Simulation summary

With DFT-PBEsol, we obtain for Pt2Cu2Al in R-3m a mean density of states in a window of roughly ±0.4 eV centred on EF of 0.583 states/eV per atom.

Calculations on Sn substituting for Ge (6-fold site) in Ta10Ge7 in P-31m (1 in 14) with DFT-PBEsol yield a mean density of states in a window of roughly ±0.4 eV centred on EF of 0.494 states/eV per atom.

With DFT-PBEsol, we obtain for a neutral Sc vacancy (14-fold site) in Sc3Pd4Ag in R-3m (32-atom cell) a mean density of states in a window of roughly ±0.4 eV centred on EF of 0.568 states/eV per atom.

Calculations on a neutral Fe-on-Mn antisite defect (FeMn) in intermetallic MnFeCoPd in P4mm, tetragonal (cell size N_atoms = 32) with DFT-PBEsol yield a mean density of states in a window of roughly ±0.4 eV centred on EF of 1.202 states/eV per atom, a spin polarization near EF of 9.50 %, a net μ_spin per cell of 54.29 Bohr magnetons and a max. atomic spin moment ms of 2.810 Bohr magnetons.

Calculations on Mn substituting for Mo (site 1 of 2) in Nb4WMo3 in P4/mmm (1 in 12) with DFT (r2SCAN) yield a mean density of states in a window of roughly ±0.4 eV centred on EF of 0.666 states/eV per atom.

With OFR2, we obtain for Cr substituting for Co (CrCo) in intermetallic Ta2Co in I4/mcm, tetragonal (substituted fraction x = 1/8) a mean density of states in a window of roughly ±0.4 eV centred on EF of 1.016 states/eV per atom.

With r²SCAN+SOC, we obtain for Bi substituting for Al in Cu3Al in Pmmn (1 in 8) a mean density of states in a window of roughly ±0.4 eV centred on EF of 0.292 states/eV per atom.

With DFT-PBEsol, we obtain for Mg2La3In in C2/m a mean density of states in a window of roughly ±0.4 eV centred on EF of 0.959 states/eV per atom.

With r²SCAN+rVV10, we obtain for Pd substituting for In (PdIn) in inverse perovskite Sc3InN (25% Pd doping) a mean density of states in a window of roughly ±0.4 eV centred on EF of 0.449 states/eV per atom.

With DFT-PBEsol, we obtain for a neutral Cu vacancy (VCu) in intermetallic Sr3Au4Cu2 in C2/m, monoclinic (cell size N_atoms = 27) a mean density of states in a window of roughly ±0.4 eV centred on EF of 0.386 states/eV per atom.

Calculations on a neutral P vacancy (VP) in CaPt7Sb2P2 in I4/mmm, tetragonal (cell size N_atoms = 24) with DFT (r2SCAN) (remark: doubtful: the average over energy may be far from the value at the Fermi level itself, and can even change the other way) yield a mean density of states in a window of roughly ±0.4 eV centred on EF of 0.328 states/eV per atom.

Calculations on Pb substituting for In (PbIn) in intermetallic Mg3In in P6_3/mmc, hexagonal (substituted fraction x = 1/12) with DFT-PBEsol yield a mean density of states in a window of roughly ±0.4 eV centred on EF of 0.434 states/eV per atom.

Calculations on a neutral Sc vacancy (8-fold site) in Sc4BiSe2 in P21/m (28-atom cell) with hybrid DFT (HSE06) yield a mean density of states in a window of roughly ±0.4 eV centred on EF of 0.509 states/eV per atom.

With DFT-PBEsol, we obtain for Cu substituting for Ge in Fe3Ge in Pm-3m (1 in 8) a mean density of states in a window of roughly ±0.4 eV centred on EF of 0.767 states/eV per atom, a spin polarization near EF of -43.37 % and a max. atomic spin moment ms of 2.256 Bohr magnetons.

With hybrid DFT (HSE06), we obtain for a neutral Cu-on-Al antisite defect (CuAl) (8-fold site) in intermetallic Co3CuAl4 in P4/mmm, tetragonal (cell size N_atoms = 32) a mean density of states in a window of roughly ±0.4 eV centred on EF of 0.197 states/eV per atom.

With BEEF-vdW, we obtain for Pt substituting for Ag (PtAg) (next to 11 Ag and 1 Al) in intermetallic Ag6Al in C2/m, monoclinic (substituted fraction x = 1/24) a mean density of states in a window of roughly ±0.4 eV centred on EF of 0.284 states/eV per atom.

With DFT-PBEsol, we obtain for intermetallic Hf2V3Rh in R-3m, rhombohedral (remark: doubtful: the average over energy may be far from the value at the Fermi level itself, and can even change the other way) a mean density of states in a window of roughly ±0.4 eV centred on EF of 0.906 states/eV per atom.

With DFT (LDA), we obtain for a neutral Ni vacancy (VNi) in intermetallic LaScNi4 in F-43m, cubic (cell size N_atoms = 24) a mean density of states in a window of roughly ±0.4 eV centred on EF of 0.758 states/eV per atom.

With DFT (r2SCAN), we obtain for a neutral Co vacancy in CoNi2Cu in P4/mmm (32-atom cell) a mean density of states in a window of roughly ±0.4 eV centred on EF of 0.838 states/eV per atom, a spin polarization near EF of -64.66 %, a net μ_spin per cell of 23.21 Bohr magnetons and a max. atomic spin moment ms of 2.082 Bohr magnetons.

With mBEEF, we obtain for a neutral Al vacancy in V6MoAl in Pm-3 (32-atom cell) a mean density of states in a window of roughly ±0.4 eV centred on EF of 1.217 states/eV per atom.

Calculations on Ga substituting for Cr in rock-salt CrN in Fm-3m (1 in 16) with MS1 (remark: not the ground state) yield a mean density of states in a window of roughly ±0.4 eV centred on EF of 0.427 states/eV per atom, a spin polarization near EF of 72.06 % and a max. atomic spin moment ms of 2.731 Bohr magnetons.

Calculations on Cl substituting for O in La3SnO in R-3m (1 in 7) with hybrid DFT (HSE06) yield a mean density of states in a window of roughly ±0.4 eV centred on EF of 0.761 states/eV per atom.

Calculations on Hf2Ge (hafnium germanide) in I4/mcm, tetragonal with WC yield a mean density of states in a window of roughly ±0.4 eV centred on EF of 0.446 states/eV per atom.

Calculations on Y3IrRhPtZn3 in P3, trigonal with MS1 yield a mean density of states in a window of roughly ±0.4 eV centred on EF of 0.539 states/eV per atom.